Simulation summary

AsGa, arsenic-site silicon next to an arsenic vacancy defect, charge -1, spin 1/2, about C1 symmetry, nucleus: Ga with 4 As at 2.45 to 2.46 Å, 4.13 Å from the atom with the most spin; HSE06 (remark: this charge is never the stable one); net spin on the atom (in its Voronoi cell) 0.028 electrons; net s spin on the atom (in its PAW sphere) 0.009 electrons; net p spin on the atom (in its PAW sphere) 0.012 electrons; net d spin on the atom (in its PAW sphere) 0.003 electrons
diamond cubic Si [Fd-3m], Au on Si's site next to interstitial Fe, charge -1, spin 2, about Cs symmetry, nucleus: Si with 4 Si at 2.33 to 2.43 Å and 1 Fe at 2.41 Å, 2.41 Å from the atom with the most spin, mean of 2 alike; r2SCAN on HSE06 geometries (remark: the ground state is unsure); net spin on the atom (in its Voronoi cell) 0.066 electrons